Computed values

r2SCAN meta-GGA run on MnB2GeO6 (#148), ferromagnetic configuration finished: magnetic moment per atom = 0.50 μB per atom
PET-OMAD-S (machine-learned potential) run on NaZnSeH (R-3m) (remark: without LO-TO splitting) finished: top zone-centre optical mode = 1599 cm^-1
PBEsol+DMFT run on nickel niobium selenide (NiNb2Se6) (#12) finished: largest lasting magnetic moment of any d shell in the paramagnetic regime = 0.029 μB, largest instantaneous d-shell magnetic moment = 1.677 μB, ratio of the quasiparticle effective mass to the band mass = 1.107
PET-OMat-S (machine-learned potential) run on ordered Rb2.5Li0.5Sb0.5As0.5 (#160) finished: average volume per atom = 40.8 Å³/atom
mBJ run on cesium scandium mercury fluoride (CsScHgF6) (#149) finished: calculated direct band gap = 6.100 eV
GW (G₀W₀@HSE06) run on LaSH (#187), at a pressure of 9 GPa finished: calculated band gap = 3.29 eV
rVV10 run on magnesium lanthanum manganese oxide (MgLa2MnO6) (#148) finished: magnetic moment per atom = 0.30 μB per atom
DFT (PBEsol) run on intermetallic MnNiCu5 (#8) (remark: not the ground state) finished: magnetic moment per atom = 0.51 μB per atom
HSE12 run on intermetallic EuMg2La (#225) finished: D(E) averaged from about 0.2 eV below to about 0.2 eV above EF = 0.598 states/eV per atom, DOS spin polarization near EF = 7.97 %, maximum local spin moment = 6.772 μB
r2SCAN+rVV10 run on GeMnSe4 (#12) finished: D(E) averaged from about 0.2 eV below to about 0.2 eV above EF = 0.219 states/eV per atom, DOS spin polarization near EF = 18.15 %, Hill shear modulus = 19.17 GPa, VRH Young's modulus = 48.94 GPa, maximum local spin moment = 3.259 μB, Poisson's ratio (Hill) = 0.276
r2SCAN meta-GGA run on copper cadmium tin sulfide (Cu2CdSnS4) (#5) finished: average volume per atom = 21.2 Å³/atom
PET-OMat-S (machine-learned potential) run on tantalum niobium carbide (Ta2NbC3) (#139) finished: ΔE vs. Cmcm order = -0.514 meV atom⁻¹
v2-sregTM run on intermetallic Mn2Pd2Ni3 (#12) finished: magnetic moment per atom = 1.43 μB per atom
rev-vdW-DF2 run on Sb2S7 (#2), (001) biaxial strain, ε = -3% finished: average volume per atom = 24.7 Å³/atom
TASK run on LiFeHfSnO6 (#146), in the LiFeHfTiO6 lattice finished: maximum local spin moment = 4.261 μB
r2SCAN+rVV10 run on Fe6SiC2F6 (#162), in the Ti6SiC2F6 lattice finished: magnetic moment per atom = 1.34 μB per atom
DD-RSH-CAM run on yttrium platinum zinc oxide (Y2PtZnO6) (#148) finished: calculated band gap = 4.79 eV
r2SCAN meta-GGA run on Cd5BeS3Te3 (Cm), -2.4% biaxial strain in the (001) plane finished: unit-cell parameter a = 15.70 Å, unit cell dimension b = 4.198 Å, c = 10.21 Å, ρ = 5.355 g cm⁻³, mean nearest-neighbour distance = 2.480 Å, shortest S–X distance (X in the first shell) = 2.110 Å
PBEsol0 run on C14H12Br4 (P-1), at 0.5 GPa finished: calculated band gap = 3.99 eV
r2SCAN meta-GGA run on Fe (#225), +2.4% [001]/[110] shear strain (remark: doubtful) finished: shear stress τ = -0.785 GPa
Stillinger-Weber (force field) run on Cd5Zn2S6Se (R3m) finished: average volume per atom = 23.7 Å³/atom
DFT (PBEsol) run on 3R-LaCuO2, (11-20) biaxial strain, ε = +3% finished: strain energy per atom = 18.76 meV atom⁻¹, average in-plane normal stress (+ tensile, − compressive) = 5.543 GPa
PET-OMAD-S (machine-learned potential) run on SrTiIrGa (F-43m) finished: bulk modulus K = 112 GPa
DFT (PBEsol) run on KSbTe2 (#160) finished: mh* (harmonic average over directions) = 0.788 m₀, Hill shear modulus = 15.18 GPa, VRH Young's modulus = 38.67 GPa, C11 = 49.11 GPa, C12 = 18.82 GPa
r2SCAN meta-GGA run on ordered ZnS0.5Se0.25Te0.25 (#6) finished: calculated band gap = 1.19 eV
HSE06+D3(BJ) run on P2S7 (#2) finished: calculated band gap = 2.79 eV
r2SCAN+D3(BJ) run on C6H16O4P2 (#2) (remark: doubtful) finished: mh* (harmonic average over directions) = 1.579 m₀
r2SCAN meta-GGA run on hexagonal SrNiO3 (P63/mmc) finished: ΔEf = -1.94 eV atom⁻¹
PET-OMat-S (machine-learned potential) run on titanium cobalt germanide (TiCo4Ge3) (#139) (remark: without LO-TO splitting) finished: top zone-centre optical mode = 270 cm^-1
MACE-MPA-0 (machine-learned potential) run on intermetallic Ni9AlSn2 (#123) (remark: without LO-TO splitting) finished: top zone-centre optical mode = 294 cm^-1
HSEsol run on Sr2CaNBi (#123) finished: conduction-band effective mass = 0.11 m₀
SevenNet-0 (machine-learned potential) run on intermetallic ZrCoNiCu (#47), in the TiCoNiCu lattice finished: Hill shear modulus = 72.04 GPa, VRH Young's modulus = 200.6 GPa, Poisson's ratio (Hill) = 0.392, polycrystalline P-wave velocity = 6.552 km s⁻¹, transverse elastic wave velocity in the polycrystal = 2.761 km s⁻¹, Debye temperature from elastic constants = 406.4 K